With rev-vdW-DF2, we obtain for adsorbed SiCH₃ on Al-terminated θ-CuAl₂(001) a shortest interfacial Si–Al bond, adsorbate Si to surface Al of 2.46 Å, a C-H bond length of the adsorbed species of 1.10 Å and a C-Si bond length of the adsorbed species of 1.90 Å. Calculations on the mean line of the regular W atoms inside the electrode in a stack of orthorhombic-phase Hf₀.₅Zr₀.₅O₂ layer contacted on both sides by W(001), with oxygen added at 6.0 atoms nm⁻² with r2SCAN ΔSCF (remark: one small model of the interface; the stack has a lower, rebuilt form) yield a Fermi-level-referenced W 4f7/2 binding energy (calibrated with one measured line) of 30.98 eV. Calculations on interstitial H near the interface of Hf0.5Zr0.5O2/SiO2 on Si(001) (1.0 Å into the Si from interface 1, the upper (001) face of Si against SiO2, bonded to 2 Si at charge +1, bonded to 1 Si at charge -1) with HISS (remark: one site in one model; a metastable level in HSE06; a lower state of another sort isn't counted; the same calculation in HSE06 missed its lab check) yield a +1/0 trap level above the silicon valence band edge of 1.34 eV. With r2SCAN+rVV10, we obtain for polar Pca2₁ Hf₀.₅Zr₀.₅O₂ containing Ga on 18.8% of cation sites together with compensating O-site vacancies on 4.69% of O sites (stress-free, Hf₁₃Zr₁₃Ga₆O₆₁ SQS supercell, one configuration) a cell volume divided by the number of cation sites of 33.02 Å^3 and a mean polar displacement of the anions from their fluorite sites of 0.200 Å. With RPBE molecular dynamics, we obtain for one impact of a neutral 25 eV He atom on bare W(100) (incident along the normal, on a line that passes 1.46 Å from W at the top and 1.59 Å from W at the top, slab at 0 K) (remark: not checked against measurements; the slab relaxed to another structure in this functional; one trajectory, not a mean) a final kinetic energy of the scattered He atom of 17.23 eV and a reflected He energy as a percentage of its incident energy of 68.9 %. Calculations on a single Ir atom adsorbed on clean MgO(100) with r2SCAN+rVV10 (remark: this method missed its lab check on metal adatoms) yield an adsorption energy relative to the free atom (negative = bound) of -2.081 eV. With HSE06 ΔSCF on r2SCAN geometries, we obtain for B on Al's site next to interstitial H in wurtzite AlN (P63mc) (charge +1, atom: B with 3 N at 1.52 to 1.53 Å, part of the defect) (remark: such values missed their lab check, which had only other elements) a B 1s XPS chemical shift vs. B on the Al site (q = 0) of 0.72 eV. With r2SCAN+rVV10, we obtain for one H2 molecule in a-SiO₂ (at rest in the lowest-energy site of one cell, centered 3.03 Å from the nearest atom of the pristine glass, shortest contact H–O 2.74 Å) (remark: a learned potential made the glass) a highest harmonic frequency from the guest-only partial Hessian of 4360 1/cm, a harmonic wavenumber ν̃ of the 2nd highest guest mode in a rigid glass matrix of 250 1/cm, a 3rd highest harmonic normal-mode frequency of the gas species with the glass network fixed of 210 1/cm and a rigid-host harmonic frequency ω of guest mode 4 (in descending order of frequency) of 130 1/cm.